HSE06 hybrid DFT run on Ag4C4N4Te3S in Pm, (001) in-plane biaxial strain of +4.5%, no out-of-plane cell relaxation (remark: doubtful) finished: k at 589 nm = 0.000
r2SCAN meta-GGA run on silver copper sulfide (Ag3CuS2) in I41/a, +0.8% equibiaxial strain in (001) (remark: doubtful) finished: k at 589 nm = 0.479
HSE06 hybrid DFT run on lithium cadmium nitride (Li4CdN2) in C2/m, +1.2% equibiaxial strain in (0001) (remark: doubtful) finished: k at 589 nm = 0.000